DFT results

Calculations on Ca1 Cu1 O1 Se1 (P4/nmm) with PBEsol+D3(BJ) yield a ΔH_f of -1.16 eV atom⁻¹.
With r²SCAN, we obtain for the W-Pd-Pt-Ni compound W2PdPtNi2 (P4mm) a ΔH_f of 0.01 eV atom⁻¹.